DFT (r2SCAN) gives Mo1 Si1 in Pnma, no. 62 a wavelength of the reflectance dip of 440 nm and a R at the reflectance dip of 45 %. DFT (r2SCAN) predicts that Ag1 Ca3 Ni1 in P2_1/m, no. 11 has a C11 of 52.1 GPa, a C12 of 28.4 GPa, a C13 of 24.0 GPa, a C22 of 54.7 GPa, a C23 of 29.7 GPa and a C33 of 42.2 GPa. r²SCAN+rVV10 gives Na3Tl3HgBr8 in R-3m a volume per atom of 32 Å^3/atom. DFT (r2SCAN) gives Ta1 Ti1 V4 in F-43m, no. 216 a volume-normalised absorption cross-section of a small spherical particle in water over 400–700 nm of 10 μm²/μm³ and a volume-normalised absorption cross-section of a small spherical particle in water over 700–1350 nm of 3.7 μm²/μm³. DFT (r2SCAN) gives NbCo4Pt in F-43m a total magnetic moment per atom of 1.1 μ_B/atom. DFT (r2SCAN) gives Cu1 In1 Pd6 in P4/mmm, no. 123 a worst-axis resistivity scaling figure of merit ρ0 × λ of 9.29 ×10⁻¹⁶ Ω m². r²SCAN shifted to the HSE06 gap + SOC predicts that Cl1 I1 Rb2 in R-3m, no. 166 has a direct absorption onset at α = 1 μm⁻¹ of 4.78 eV, a calculated absorption onset energy minus bandgap of 0.21 eV, a direct absorption onset at α = 10 μm⁻¹ of 5.88 eV, an α at 589 nm (direct transitions only) of 0.00 per μm and a theoretical maximum power conversion efficiency of a 0.5 μm thick solar cell from direct absorption of 0.0 %. DFT (r2SCAN) gives scheelite SrWO4 in I4_1/a, no. 88 a C16 of -14.5 GPa. r²SCAN shifted to the HSE06 gap gives Al2 Ca1 O16 Si6 in P1, no. 1 a direct absorption onset at α = 1 μm⁻¹ of 7.56 eV, a calculated absorption onset energy minus bandgap of 1.16 eV, a direct absorption onset at α = 10 μm⁻¹ of 8.67 eV, an α at 589 nm (direct transitions only) of 0.00 per μm and a theoretical maximum power conversion efficiency of a 0.5 μm thick solar cell from direct absorption of 0.0 %. DFT (r2SCAN) gives Ni2 Pd13 in P-1, no. 2 a worst-axis resistivity scaling figure of merit ρ0 × λ of 11.8 ×10⁻¹⁶ Ω m² and a transport spin polarization of 46 %. DFT (r2SCAN) predicts that As3 Cu1 Pt4 Sr2 in P-4m2, no. 115 has a DOS at EF with SOC of 0.42 per eV per atom. DFT (r2SCAN) predicts that La2 Pt1 Si3 in Fmmm, no. 69 has a 5d orbital population per La atom (occupied states) of 2.1, an occupied La 5d band center relative to the Fermi level of -2.47 eV, a 4f orbital population per La atom (occupied states) of 0.2, an occupied La 4f band center relative to the Fermi level of -2.07 eV, a 5d orbital population per Pt atom (occupied states) of 8.9 and an occupied Pt 5d band center relative to the Fermi level of -3.89 eV.